Simulation summary

With r²SCAN+rVV10, we obtain for C3H5N5 (P21/c) a shear modulus G of 6.1 GPa, a Young's modulus of 16.3 GPa, a transverse contraction ratio of 0.33, a density of 1.65 g/cc, a bulk modulus under hydrostatic loading of 14.5 GPa and a universal anisotropy index A^U of 7.5.

Calculations on Ba2SbO2Se2 (I4/mmm) with r²SCAN yield a shear modulus G of 30.2 GPa, a Young's modulus of 76.8 GPa, a transverse contraction ratio of 0.27, a density of 5.99 g/cc, a bulk modulus under hydrostatic loading of 52.1 GPa and a universal anisotropy index A^U of 2.0.

With r²SCAN, we obtain for rhombohedral Rh2AuSn4 intermetallic (R-3m) a shear modulus G of 38.4 GPa, a Young's modulus of 103 GPa, a transverse contraction ratio of 0.35, a density of 9.93 g/cc, a bulk modulus under hydrostatic loading of 113 GPa and a universal anisotropy index A^U of 0.53.

Calculations on BaSr2MgSi2O8 (P-3m1) with r²SCAN yield a shear modulus G of 70.0 GPa, a Young's modulus of 173 GPa, a transverse contraction ratio of 0.24, a density of 4.71 g/cc, a bulk modulus under hydrostatic loading of 110 GPa and a universal anisotropy index A^U of 0.21.

Calculations on monoclinic AuCrSe4 (gold chromium selenide) (P2/m) with r²SCAN yield a shear modulus G of 30.5 GPa, a Young's modulus of 74.1 GPa, a transverse contraction ratio of 0.22, a density of 6.89 g/cc, a bulk modulus under hydrostatic loading of 40.8 GPa and a universal anisotropy index A^U of 0.78.

With r²SCAN, we obtain for monoclinic Ba3 O6 Sb1 (P21/c) a shear modulus G of 29.0 GPa, a Young's modulus of 78.7 GPa, a transverse contraction ratio of 0.36, a density of 5.97 g/cc, a bulk modulus under hydrostatic loading of 91.6 GPa and a universal anisotropy index A^U of 1.5.

Calculations on monoclinic PdAu6Zn2 intermetallic (C2/m) with r²SCAN yield a shear modulus G of 24.8 GPa, a Young's modulus of 70.3 GPa, a transverse contraction ratio of 0.42, a density of 15.9 g/cc, a bulk modulus under hydrostatic loading of 142 GPa and a universal anisotropy index A^U of 2.5.

Calculations on trigonal Ba1 O9 Si4 (P321) with r²SCAN yield a shear modulus G of 74.5 GPa, a Young's modulus of 186 GPa, a transverse contraction ratio of 0.25, a density of 3.98 g/cc, a bulk modulus under hydrostatic loading of 121 GPa and a universal anisotropy index A^U of 0.02.